Calculated properties

In$_{2}$Ga$_{3}$AlNP$_{5}$ (No. 8) was studied in AM05 (remark: doubtful: it includes the strain energy of another functional's geometry), where its E$_{f}$ equals -0.29 eV atom⁻¹.
Within PET-MAD-S 1.6 (machine-learned potential), ZrNbRuC (P-6m2) is found to have an atomic volume of 14.7 Å³ per atom.
magnesium sesquicarbide (No. 12) (+1.5% biaxial strain in the (100) plane) was studied in DFT (r2SCAN), where its calculated energy band gap equals 1.55 eV.
Ca2NiAuIn4 (Amm2) was studied in optPBE-vdW, where its E$_{f}$ equals -0.46 eV atom⁻¹.